Calculated properties

Formula & Symmetry & Case & Method & Density of states N(E) averaged over approximately E_F ± 0.4 eV [states/eV per atom] \\
\hline
cubic Ge6 Hf4 Ru7 & Im-3m & Nb_Hf, 1 in 8 & rev-vdW-DF2 & 0.562 \\